Simulation summary

amorphous HfO2 with 6.7 OH per nm², band of the bend of OH bonded to Hf (mixed with the bend of OH bonded to two Hf; Hf-O stretch of OH bonded to two Hf; the lower in wavenumber of 2 such; one mode per cell), 1.2 nm² cell by DFT-PBEsol (remark: not checked against measurements; one small patch, and a learned potential made the glass) → absolute IR intensity A per cell (E-field perpendicular to the surface) 8.9 km/mol
amorphous SiO2 with 4.1 OH per nm², band of the C-C stretch of CH3 bonded to C (mixed with the N-C stretch of CH2 bonded to C and N; rock of CH3 bonded to C; the lower in wavenumber of 2 such; one mode per cell) at the reacting site before the step O-H* + O-Hf(NEtMe)3* → (O)2Hf(NEtMe)2* + HNEtMe (earlier: Hf(NEtMe)4 binds at O-H and loses NEtMe as HNEtMe), 1.5 nm² cell by r2SCAN+rVV10 (remark: not checked against measurements; one small patch, and a learned potential made the glass) → absolute IR intensity A per cell (E-field perpendicular to the surface) 36 km/mol
otherwise H-passivated (110) surface of Si, band of the umbrella of CH3 bonded to Si (one mode per cell) at the reacting site after the step SiH3CH3(g) → SiH3* + CH3* (at two bonded surface atoms (bare Si and bare Si)), 1.3 nm² surface cell by DFT-PBEsol (remark: not checked against measurements; the product may have lower forms; rough, from few k-points) → in-plane IR intensity per cell (x + y) 4.3 km/mol
NH2/NH-terminated amorphous Si3N4 (4.3 NH2/nm², 4.3 NH/nm²), band of the symmetric Si-C stretch of CH3 bonded to Si (one mode per cell) at the reacting site after the step N-H* + SiMe3(NMe2) → N-SiMe3* + HNMe2, 1.2 nm² surface cell by rev-vdW-DF2 (remark: not checked against measurements; one small patch, and a learned potential made the glass; the product may have lower forms; less sure, as it couples to atoms that were held) → absolute IR intensity A per cell (E-field perpendicular to the surface) 0.3 km/mol
adsorbate-free Ru(0001), band of the symmetric C-H stretch of CH3 bonded to three Ru (2 modes per cell) at the reacting site before the step AlMe2* → AlMe* + Me* (earlier: AlMe3 monomer dissociates at its bond to Me), 1.0 nm² surface cell by DFT-PBEsol (remark: not checked against measurements; one Me had left the Al atom beforehand, which the equation doesn't show; other bonds also changed, which the equation doesn't show) → absolute IR intensity A per cell (E-field perpendicular to the surface) 0.2 km/mol
Cl/Si0.5Ge0.5(100)-(2×1) with two Cl per dimer (one on each atom), band of the Si-Cl stretch of Cl bonded to Si (4 modes per cell), 1.2 nm² surface cell by DFT-PBEsol (remark: not checked against measurements; one random arrangement of the alloy; rough, from few k-points) → in-plane IR intensity per cell (x + y) 73 km/mol
hydroxylated α-Al2O3(0001) slab bearing 15.3 bridging OH per square nanometer of surface, band of the umbrella of CH3 bonded to O (mixed with the C-C stretch of CH bonded to two C; one mode per cell) at the reacting site after the step O-H* + Hf(MeCp)2Me(OMe) → O-Hf(MeCp)2(OMe)* + CH4, 1.4 nm² surface cell by DFT-PBEsol (remark: not checked against measurements; the product may have lower forms) → absolute IR intensity A per cell (E-field perpendicular to the surface) 0.7 km/mol
hydroxylated hexagonal La2O3(0001) with 10.0 × 10¹⁴ OH per cm², band of the Mo-O stretch of O bonded to three La and Mo (mixed with the symmetric La-O stretch of O bonded to three La and Mo; one mode per cell) at the reacting site after the step O-H* + MoO2Cl2 → O-MoO2Cl* + HCl, 1.2 nm² surface cell by DFT-PBEsol (remark: not checked against measurements; one of several forms of this termination; the product may have lower forms) → absolute IR intensity A per cell (E-field perpendicular to the surface) 66 km/mol
hydroxylated (0001)-oriented wurtzite ZnO surface with 5.6 × 10¹⁴ bridging OH/cm², band of the O-H stretch of weakly hydrogen-bonded OH bonded to three Zn (one mode per cell) at the reacting site after the step O-H* + SiMe3(NMe2) → O-SiMe3* + HNMe2, 1.1 nm² surface cell by rev-vdW-DF2 (remark: not checked against measurements; the slab has an unscreened polarization field; the product may have lower forms) → absolute IR intensity A per cell (E-field perpendicular to the surface) 13 km/mol
adsorbate-free Mo(110), band of the symmetric Mo-C stretch of C bonded to three Mo, O and W (mixed with the symmetric Mo-O stretch of O bonded to C and three Mo; the lower in wavenumber of 2 such; one mode per cell) at the reacting site after the step W(CO)6 → W(CO)5* + CO*, 1.1 nm² surface cell by rev-vdW-DF2 (remark: not checked against measurements; the product may have lower forms) → absolute IR intensity A per cell (E-field perpendicular to the surface) 0.0 km/mol
otherwise clean Si0.75Ge0.25(001)-2×1, band of the Si-H stretch of SiH bonded to three Si (one mode per cell) at the reacting site before the step Cl* + H* → HCl(g) (at neighbouring atoms of two dimers in one row (Si-Cl and Si-H)), 2.4 nm² surface cell by DFT-PBEsol (remark: not checked against measurements; rough, from few k-points) → in-plane IR intensity per cell (x + y) 7.7 km/mol
adsorbate-free Ir(111), band of the symmetric Mo-F stretch of F bonded to Ir and Mo (mixed with the Ir-Mo stretch of Mo bonded to five F and Ir; skeletal bend at Mo bonded to five F and Ir; the lower in wavenumber of 2 such; one mode per cell) at the reacting site after the step MoF6 → MoF5* + F*, 1.0 nm² surface cell by DFT-PBEsol (remark: not checked against measurements; the product may have lower forms) → absolute IR intensity A per cell (E-field perpendicular to the surface) 10 km/mol
GaN(10-10), with one NH2 on each top Ga and one H on each top N, band of the rock of NH2 bonded to Ga and Hf (one mode per cell) at the reacting site after the step N-H* + HfCl4 → N-HfCl3* + HCl, 1.0 nm² cell by DFT-PBEsol (remark: not checked against measurements; the product may have lower forms) → absolute IR intensity A per cell (E-field perpendicular to the surface) 1.4 km/mol
Ge(001)-(2×1):Cl surface (termination intact outside the sites involved), band of the antisymmetric deformation of SiH3 bonded to Ge (2 modes per cell) at the reacting site after the step SiH4(g) → SiH3* + H* (at the two atoms of one dimer (bare Ge and bare Ge)), 2.6 nm² surface cell by r2SCAN+rVV10 (remark: not checked against measurements; the product may have lower forms) → absolute IR intensity A per cell (E-field perpendicular to the surface) 2.4 km/mol
hydroxylated (-111) surface of monoclinic ZrO2 with 4.5 bridging OH groups per nm², band of the Hf-O stretch of OH bonded to Hf and Zr (mixed with the bend of OH bonded to Hf and Zr; Hf-O stretch of O bonded to Hf and two Zr; one mode per cell) at the reacting site after the step O-H* + HfCl4 → O-HfCl3* + HCl, 1.3 nm² surface cell by DFT-PBEsol (remark: not checked against measurements; the product may have lower forms; less sure, as it couples to atoms that were held) → absolute IR intensity A per cell (E-field perpendicular to the surface) 0.0 km/mol
sphalerite-type ZnS(110) with a 2:1 mix of molecular and dissociated (SH + H) H2S, totaling one molecule per surface Zn, band of the S-H stretch of weakly hydrogen-bonded SH2 bonded to Zn (the highest in wavenumber of 4 such; one mode per cell), 1.2 nm² surface cell by r2SCAN+rVV10 (remark: not checked against measurements) → absolute IR intensity A per cell (E-field perpendicular to the surface) 14 km/mol
(0001) face of 4H-SiC with each surface silicon capped by a single OH group, band of the O-H stretch of hydrogen-bonded OH bonded to Si (12 modes per cell), 1.0 nm² surface cell by DFT-PBEsol (remark: not checked against measurements; an idealized termination) → absolute IR intensity A per cell (E-field perpendicular to the surface) 110 km/mol
amorphous InGaZnO4 with a surface OH density of 6.9 nm⁻², band of the rock of CH3 bonded to N (the 3rd highest in wavenumber of 4 such; one mode per cell) at the reacting site before the step O-H* + O-SiMe2(NMe2)* → (O)2SiMe2* + HNMe2 (earlier: SiMe2(NMe2)2 binds at O-H and loses NMe2 as HNMe2), 1.2 nm² surface cell by rev-vdW-DF2 (remark: not checked against measurements; one small patch, and a learned potential made the glass) → absolute IR intensity A per cell (E-field perpendicular to the surface) 0.4 km/mol
adsorbate-free Rh(111), band of the antisymmetric deformation of CH3 bonded to Al and Rh (mixed with the antisymmetric deformation of CH3 bonded to Al; the higher in wavenumber of 2 such; one mode per cell) at the reacting site before the step Cl* + AlMe2* → AlMe2Cl (earlier: AlMe2Cl monomer dissociates at its bond to Cl), 1.0 nm² surface cell by r2SCAN+rVV10 (remark: not checked against measurements) → absolute IR intensity A per cell (E-field perpendicular to the surface) 0.0 km/mol